Computed values

At the transition-state theory on optB88-vdW//r2SCAN+rVV10 level, the reaction N-H* + AlHMe2 → N-AlHMe* + CH4 (AlHMe2 = hydridodimethylaluminium) on NH₂/NH-terminated amorphous Si₃N₄ (4.3 NH₂/nm², 4.3 NH/nm²) (cell footprint 1.16 nm², gas pressure set to 10 Pa) (remark: r2SCAN+rVV10 missed its lab check on sticking probabilities; a higher saddle may lie on the way; its edge-sharing tetrahedra may be unusually reactive; one patch of a glass that a learned potential made; the slab has a lower form; with estimated vibrations) shows a log10 k_fwd (k_fwd in s⁻¹, adsorbed reactant) at 250 °C of 2.4. According to transition-state theory on rev-vdW-DF2//r2SCAN+rVV10, the reaction O-H* + RuCpEt(CO)2 → O-Ru(C5H5)(CO)2* + C2H6 (RuCpEt(CO)2 = dicarbonyl(cyclopentadienyl)(ethyl)ruthenium) at a full inhibitor layer of (dimethylamino)trimethylsilane (bound by SiMe3(NMe2) + H* → SiC3H9* + C2H7N; 2.8 per nm²) on amorphous SiO₂ with 4.1×10¹⁴ OH/cm² (cell footprint 1.45 nm², gas pressure set to 10 Pa) (remark: not checked against measurements; from a constrained structure, not a true saddle; one patch of a glass that a learned potential made; the slab has a lower form; with estimated vibrations) has a log10 k_fwd (k_fwd in s⁻¹, adsorbed reactant) at 250 °C of -23.9.